Simulation summary

PBEsol+DMFT gives the (110) surface of Cr2Mn3Al (space group P4/mmm) (4.0 Å film) a largest paramagnetic-state d-shell local moment at long times of 2.098 μ_B and a maximum instantaneous local moment of a d shell of 2.824 μ_B.
PBEsol+DMFT gives an Al_Zn center (site 2 of 4) in Hf3VZn8 (space group Cm) (1 of 24 replaced) a largest paramagnetic-state d-shell local moment at long times of 2.753 μ_B and a maximum instantaneous local moment of a d shell of 3.126 μ_B.
PBEsol+DMFT predicts that the WPd3Cu2(110) surface (space group P4/mmm) (3.9 Å thick film) has a largest paramagnetic-state d-shell local moment at long times of 0.017 μ_B, a maximum instantaneous local moment of a d shell of 0.715 μ_B and a quasiparticle mass renormalisation of 1.012.
PBEsol+DMFT gives IrCoGa2 (space group P4/mmm) a largest paramagnetic-state d-shell local moment at long times of 0.256 μ_B and a maximum instantaneous local moment of a d shell of 1.380 μ_B.
PBEsol+DMFT gives a neutral Y-on-Mn antisite in YMnAlS4 (space group Imma) (28-atom cell) (remark: not the ground state) a largest paramagnetic-state d-shell local moment at long times of 4.481 μ_B and a maximum instantaneous local moment of a d shell of 4.527 μ_B.
PBEsol+DMFT predicts that a Ga_Co center in fluorite-type CoSi2 (1 of 8 replaced) has a largest paramagnetic-state d-shell local moment at long times of 0.049 μ_B and a maximum instantaneous local moment of a d shell of 1.279 μ_B.
PBEsol+DMFT gives Cr2CoB2 (space group P4/mbm) a largest paramagnetic-state d-shell local moment at long times of 0.536 μ_B and a maximum instantaneous local moment of a d shell of 1.950 μ_B.
PBEsol+DMFT predicts that Sr2PtNi3Sb4 (space group P-4m2) has a largest paramagnetic-state d-shell local moment at long times of 0.142 μ_B and a maximum instantaneous local moment of a d shell of 0.956 μ_B.